First-principles data

At the PBEsol ΔSCF on r2SCAN+rVV10 geometries level, a C atom (bonded to 3 H, and to 3 Ru of the surface) of intact adsorbed CH2 on Ru(0001) surface with a monolayer of hydrogen adsorbed at fcc hollow sites (surface coverage 0.99 nm⁻²) (remark: not checked against measurements; a bond of the surface opens) shows a ΔEB(C 1s) relative to C bound to 4 H in CH₄(g), with the adsorbate-free work function φ added to the Fermi-referenced EB of -1.76 eV.